Simulation summary

crystal & symmetry & system & theory & remark & result \\
\hline
tungsten silicide & - & step along [001] on the (110) surface, C11b structure, unreconstructed, one-layer-high step edge & LDA on rescaled PBEsol geometries & the same calculation in r2SCAN+rVV10 missed its lab check & step formation energy per length (extrapolated to an isolated step from terraces 4.5 to 11.3 Å wide) 138.1 meV/Å \\
amorphous indium gallium zinc oxide with an atomic ratio of In:Ga:Zn = 10:1:1 & - & Ga atom (neighbours O at 1.87, 1.88, 1.96 and 1.98 Å; H at 1.79 Å; nearest metal Zn at 3.01 Å; 1.79 Å from the defect) at an O vacancy holding one H (charge +1; as H on metal; the missing O was bonded to 1 In, 1 Ga and 1 Zn; nearest metals Ga at 1.8 Å, Zn at 2.0 Å, In at 2.2 Å, In at 3.3 Å and In at 3.7 Å) & LAK ΔSCF on r2SCAN geometries & not checked against measurements; a learned potential made the glass; the structure isn't a minimum in HSE06; without the cell's charged background, about 0.2 eV higher per unit of positive charge & core-level Ga 2p binding-energy shift (relative to its element's mean in the defect-free film) -0.01 eV \\
hydroxylated monoclinic HfO2(001), with 7.6 bridging OH per nm² & - & C atom (bonded to O and 2 C) of intact adsorbed hexafluoroacetylacetone (enol), coverage 0.95 per nm² & r2SCAN+rVV10 & at best metastable, as a reacted form is lower & bond length C-O 1.31 Å; shortest bond length C-C 1.35 Å; longest bond length C-C 1.53 Å; height above the adsorbate-free surface's top heavy atom 1.8 Å \\
V_O near the a-Al$_2$O$_3$/bixbyite-In$_2$O$_3$(001) interface & - & 0.1 Å into the bixbyite In2O3 from interface 2, at a site bonded to 1 Al + 2 In & HSE06 & one site in one model & net spin moment (charge state +2) 0.00 μB; shortest distance across the vacancy, Al-In (charge state +2) 3.73 Å \\
bare tetragonal SrTiO3(001), SrO-ended & - & ordered monolayer of the thiol C6H6S (R-SH → RS* + H*, R = phenyl, H* on a surface anion), grafting density 4.95 molecules/nm², 3 per simulation cell & rev-vdW-DF2 & not checked against measurements; protons moved, so the layer isn't quite the equation's product & reaction energy per molecule (from the uncoated surface and the gas, negative if favourable) -1.46 eV; reaction energy per area (from the uncoated surface and the gas, negative if favourable) -7.2 eV/nm² \\
heavily sulfur-doped AlSb (F-43m, 1.1×10²¹ dopant atoms/cm³ on 6.25% of the antimony sites) & - & periodically repeated neutral impurity, at the pure host's r2SCAN+rVV10 lattice constants, SOC not included & r2SCAN & not checked against measurements & calculated band gap of the undoped host 1.469 eV \\
amorphous In-Ga-Zn oxide (In:Ga:Zn = 3:1:1) & - & In atom (with a share of the trapped electrons; neighbours O at 2.12, 2.16 and 2.25 Å; nearest metal Zn at 2.80 Å; 1.58 Å from the defect) at an O vacancy with one H 2.2 Å away (charge -1; as H on metal; the missing O was bonded to 2 In and 1 Zn; the metals nearest to the vacant site are In at 1.6 Å, Zn at 1.7 Å, In at 2.4 Å, Ga at 3.3 Å and In at 3.5 Å) & HSE06 on r2SCAN geometries & such values missed their lab check, which had only other elements; a learned potential made the glass; it may ionize in a larger cell; metals trap two of the electrons, and in HSE06 such forms are almost never as stable as charge +1 & quadrupole coupling C_Q of ¹¹⁵In -363 MHz; field-gradient asymmetry η 0.71 \\
N dangling bond (backed by two Si) near the interface of Si3N4 on GaN(1-100) & - & 3.4 Å into the amorphous Si3N4 from interface 2, total charge 0, reaction: N• + H2 → N-H + H & r2SCAN+rVV10 & one path at one site in one model; not checked against measurements & reaction energy from separated reactants to separated products -0.14 eV \\
amorphous indium-gallium oxide (1:2 In:Ga) & - & O atom (bonded to 1 In and 2 Ga at 1.85 to 2.10 Å) (the higher in coupling of 2 such), no defects, quench #8 & HSE06 on r2SCAN geometries & such values missed their lab check; a learned potential made the glass & quadrupole coupling C_Q of ¹⁷O 5.48 MHz \\
amorphous indium-gallium oxide (1:1 In:Ga) & - & O atom (bonded to 1 In and 2 Ga; 2.79 Å from the defect) at an O vacancy holding one H (charge -1; as H on metal; the missing O was bonded to 3 In and 1 Ga; nearest metals Ga at 1.5 Å, In at 2.4 Å, In at 2.4 Å, In at 2.5 Å and Ga at 3.6 Å) & HSE06 on r2SCAN geometries & such values missed their lab check; a learned potential made the glass; it may ionize in a larger cell; metals trap two of the electrons, and in HSE06 such forms are almost never as stable as charge +1 & quadrupole coupling C_Q of ¹⁷O 5.73 MHz \\
gaseous Hf(NMe2)3(O2CH) & - & name: tris(dimethylamido)(formato)hafnium & ωB97M-V//ωB97X-D3(BJ) & the ion is at best metastable & C 2p share of the extra electron's orbital in the relaxed anion 51 %; O 2p share of the extra electron's orbital in the relaxed anion 28 %; C 2s share of the extra electron's orbital in the relaxed anion 6 %; Hf 5d share of the extra electron's orbital in the relaxed anion 5 %; share of the extra electron's orbital in the relaxed anion that lies outside the free atoms' occupied shells 5 %; root-mean-square radius of the extra electron's orbital in the relaxed anion 1.6 Å \\
amorphous indium gallium zinc oxide with an atomic ratio of In:Ga:Zn = 2:3:1 & - & O atom (bonded to 2 In and 1 Ga; 3.47 Å from the defect) at interstitial H (charge +1; as a hydroxyl; nearest metals Ga at 2.4 Å, In at 2.5 Å, Ga at 2.5 Å, Ga at 2.8 Å and Ga at 3.0 Å) & LAK on r2SCAN geometries & such values missed their lab check; a learned potential made the glass; includes a lasting rearrangement of the glass & quadrupole coupling C_Q of ¹⁷O 2.17 MHz \\
OH⁻ attack on a Ge(SiH$_3$)(OH)$_2$-SiH$_3$ cluster representing SiGe with Ge–Si bond rupture in aqueous medium & - & 1 M etchant, 2 more waters treated explicitly, associative channel & ωB97M-V/SMD//B3LYP-D4 & this method missed its lab check; the change with temperature is unreliable; ωB97M-V's barriers for Ge and SiGe are far above those from measured etch rates & Gibbs energy barrier at 80 °C (largest rise from the reactants or any minimum reached first) 73.4 kJ/mol; log10 of the Eyring rate per bond in s⁻¹ (80 °C, 1 mol/L of etchant) 2.0 \\
cubic scandium sesquioxide & - & calcium interstitial migration, path: the lowest for long-range travel, charge +2 & r2SCAN & a rival form or path lies close; not checked against measurements & migration barrier at a hydrostatic volume change of -1.5% 2.347 eV; migration barrier at a hydrostatic volume change of +1.5% 2.157 eV; migration barrier at -2% biaxial strain in the (001) plane in the most favourable orientation 2.253 eV; migration barrier at +2% biaxial strain in the (001) plane in the most favourable orientation 1.860 eV; migration barrier at -1% strain under uniaxial stress along [110] in the most favourable orientation 2.172 eV; migration barrier at +1% strain under uniaxial stress along [110] in the most favourable orientation 2.110 eV \\
N(CH$_3$)$_2$(ads) on NbSi$_2$(10-12) with Si termination and a precoverage of 13.7 Si/nm² & - & A = 1.53 nm² & rev-vdW-DF2 & the surface itself rearranges; the layer rearranges into a higher form than its reference, and a lower one may exist; the layer has a lower arrangement that the search missed & shortest bond from adsorbate N to surface Si 1.74 Å; longest C-H bond length within the adsorbate 1.11 Å; C-N bond length within the adsorbate 1.46 Å \\
single P adatom on monolayer MoSe$_2$ & - & - & rev-vdW-DF2 & not checked against measurements & adsorption energy from the free atom (negative if bound) -0.677 eV \\
a shorted capacitor of polar (Pca21) Hf0.5Zr0.5O2 (001) between N-ended TiN(111) electrodes & - & 8 cation planes thick, ordered alloy, rock-salt TiN strained to fit the film, abrupt single-domain model, polarization counted from cubic fluorite, with 1/2 O removed for each outermost cation at its top interface & TASK on r2SCAN+rVV10 geometries & not checked against measurements; an electrode reconstructed & difference between the polarities in the two interfaces' mean electron barrier (polarized up minus down) -0.84 eV \\
Ta on Hf's site in free-standing monolayer 1T-HfS2 & - & - & dielectric-dependent range-separated hybrid r2SCAN & depends on the cell's size; such values missed their lab check & transition level above valence band (0/-1) 2.47 eV; transition level below conduction band (0/-1) 0.59 eV; transition level relative to the vacuum level (0/-1) -5.03 eV \\
one Ti atom on free-standing pristine monolayer MoS$_2$ in the 1H phase, under 6% biaxial tension & - & - & HSE06+rVV10 on r2SCAN+rVV10 geometries & not checked against measurements; may not be converged; a trap on the path costs more to leave; the highest hop lies on one face, not in the crossing & barrier to pass through the sheet from where it lands 0.44 eV \\
HfO$_2$:Ce (Pca2₁, Ce on 12.5% of cation sites) & - & film orientation (001), biaxial strain -2%, one Hf$_{28}$Ce$_4$O$_{64}$ SQS, switching path: uniform, polar ↔ spacer layer swap & r2SCAN+rVV10 & - & mean travel of the anions relative to the cations 0.559 Å; effective charge of an anion over its travel -2.00 e \\
the gas-phase ion-pair formation e⁻ + AlMe2(hmds) → AlMe(hmds)⁺ (rearranged) + CH3⁻ + e⁻ & - & hmds: bis(trimethylsilyl)amido & PBE0-D3(BJ)//ωB97X-D3(BJ) & not checked against measurements & thermochemical threshold energy at 0 K 8.86 eV \\
tungsten at the coincidence-lattice interface of copper (111) with the nitrogen-terminated (111) face of TiN & - & Γ = 1/0.66 atoms/nm², 4:3 interface supercell, twisted by 30°, TiN lattice strained -2.4% and -2.4% & r2SCAN & this method missed its lab check; an idealized interface, with no sites tried inside the TiN; the two sides sheared, so it depends on the coverage & Rice-Wang change in the work of separation per solute atom (negative if embrittling) (solute on the TiN fracture surface) -1.02 eV; change in the work of separation per area (solute on the TiN fracture surface) -0.25 J/m² \\
luzonite AlAs$_4$Ga$_3$ & - & platinum substituting for gallium (Pt$_{\mathrm{Ga}}$), alloy with an ordered atomic arrangement & DD-RSH-CAM & - & distance from the Pt atom to its nearest neighbour, As (charge +1) 2.40 Å; displacement of the Pt atom from the lattice site (charge +1) 0.24 Å; distance from the Pt atom to its nearest neighbour, As (charge 0) 2.40 Å; displacement of the Pt atom from the lattice site (charge 0) 0.22 Å; distance from the Pt atom to its nearest neighbour, As (charge -1) 2.42 Å; displacement of the Pt atom from the lattice site (charge -1) 0.20 Å \\
bare (100)-oriented copper surface & - & Si atom (in ClH2Si; bonded to 2 H and Cl, and to 2 Cu of the surface) of reacted SiH2Cl2 (split into ClH2Si (on Cu) and Cl (on Cu)), surface concentration Γ = 0.99 nm⁻² & r2SCAN ΔSCF on r2SCAN+rVV10 geometries & not checked against measurements; other products may be lower & core-level Si 2p3/2 binding-energy shift (relative to Si bonded to 2 H and 2 Cl in gaseous SiH2Cl2, after adding the adsorbate-free surface's work function) -3.86 eV; initial-state part of the Si 2p3/2 shift (relative to Si bonded to 2 H and 2 Cl in gaseous SiH2Cl2, after adding the adsorbate-free surface's work function) -0.56 eV; final-state (screening) part of the Si 2p3/2 shift (relative to Si bonded to 2 H and 2 Cl in gaseous SiH2Cl2, after adding the adsorbate-free surface's work function) -3.30 eV \\
amorphous indium gallium zinc oxide with an atomic ratio of In:Ga:Zn = 2:1:3 & - & In atom (bonded to 5 O; 3.39 Å from the defect) at an O vacancy with one H 2.2 Å away (charge -1; as H on metal; the missing O was bonded to 1 Ga and 2 Zn; the metals nearest to the vacant site are In at 1.6 Å, In at 1.8 Å, Ga at 2.5 Å, Zn at 2.6 Å and Zn at 3.2 Å) & r2SCAN & such values missed their lab check, which had only other elements; a learned potential made the glass; the structure isn't a minimum in HSE06; metals trap two of the electrons, and in HSE06 such forms are almost never as stable as charge +1; includes a lasting rearrangement of the glass & quadrupole coupling C_Q of ¹¹⁵In 206 MHz; field-gradient asymmetry η 0.29 \\
Cu$_3$Pt(100) surface & Pm-3m & L12 structure, 18.4 Å slab, relaxed in the 1×1 cell, cut between atomic planes 1.84 Å apart, with Cu and Pt outermost on one side and Cu on the other, on the side cut with Cu and Pt outermost, for the outermost Pt atom & r2SCAN & - & outward displacement from the bulk site -0.01 Å; lateral displacement from the bulk site 0.00 Å; Bader charge -0.56 e; shortest Pt-Cu distance 2.581 Å \\
near-interfacial N_Si defect with H incorporated in Si$_4$O$_5$N$_2$-on-Si(001) & - & distance from interface 1 into the Si: 2.1 Å & HSE06 & one site in one model; the passivant doesn't stay bonded at the defect & net spin moment (charge state 0) 0.00 μB \\
amorphous gallium-zinc oxide (5:1 Ga:Zn) & - & Ga atom (with a share of the trapped electrons; neighbours O at 1.84, 1.87 and 1.98 Å; nearest metal Ga at 2.43 Å; 1.54 Å from the defect) at an O vacancy holding one H (charge -1; as H on metal; the missing O was bonded to 3 Ga; nearest metals Ga at 1.5 Å, Ga at 1.5 Å, Ga at 1.8 Å, Ga at 3.3 Å and Ga at 3.5 Å) & r2SCAN & a learned potential made the glass; metals trap two of the electrons & gain of s electrons in the atom's sphere (relative to the same atom without the defect) 0.11 \\
the reactant complex of the gas-phase protolysis Co(acac)2 + (CH3)2NNH2 → Co(CH3N(CH3)NH)(acac) + Hacac & - & quartet; Hacac: acetylacetone (enol), acac: acetylacetonate & ωB97X-D3(BJ) & - & Co-O distance (bond that the reaction breaks) 2.00 Å; Co-O Mayer bond order (bond that the reaction breaks) 0.88; H-N distance (bond that the reaction breaks) 1.02 Å; H-N Mayer bond order (bond that the reaction breaks) 0.97; Co-N distance (bond that the reaction forms) 2.14 Å; Co-N Mayer bond order (bond that the reaction forms) 0.36 \\
wurtzite cadmium(II) selenide & - & lead substituting for cadmium (Pb$_{\mathrm{Cd}}$) & DD-RSH-CAM & - & zero phonon line (electron capture at charge +1) 1.11 eV; relaxation energy (electron capture at charge +1) 0.41 eV; mean phonon energy (electron capture at charge +1) 22 meV; lower bound on the Huang Rhys factor (electron capture at charge +1) 19.0; classical barrier to nonradiative capture (electron capture at charge +1) 0.30 eV; emission peak if radiative (electron capture at charge +1) 0.70 eV \\
carborundum & P6$_3$mc & interstitial H at the single Shockley stacking fault (3,1) on (0001), 4H polytype, Zhdanov symbol read towards the Si-terminated face, charge state q = +1 & PBEsol on rescaled r2SCAN geometries (VASP) & not checked against measurements; a relaxation didn't converge; uncertain by about 0.005 eV from the potential step across the fault & segregation energy (on the lowest site near the fault's middle, negative if bound, from the side of the polar fault on which the guest's energy is lower) 0.014 eV \\
copper dialuminide & I4/mcm & calcium substituting for copper (Ca$_{\mathrm{Cu}}$), rich limits from the elemental reference phases or the onset of spontaneous vacancy formation, neglecting secondary compound phases & r2SCAN & not checked against measurements & solution energy (Cu-rich, Ca from bulk Ca) 3.28 eV; solution energy (Al-rich, Ca from bulk Ca) 2.79 eV \\